Simulation summary

cubic PbTe (100) grown on orthorhombic SrGd2O4 (001) was studied in r2SCAN+rVV10 with HSE06 band edges (remark: 4f levels left out), where its valence offset (film less substrate) equals 2.14 eV and its conduction offset (film less substrate) equals -2.56 eV.